Simulation summary

Crystal, Case, Theory, Remark, per-cell infrared absorption intensity for light polarized normal to the surface [km/mol]
clean (2 × 1) Si(001) surface, "band of the bend of GeH bonded to B, Ge and two Si (2 modes per cell) at the reacting site after the step BH3(g) → BH2* + H* (at the two atoms of one dimer (bare Ge and bare Ge)), simulation cell of 2.4 nm²", r2SCAN+rVV10, "not checked against measurements; this method's intensities are noisy on Si and Ge, and weak ones by twofold or more; the product may have lower forms", 0.3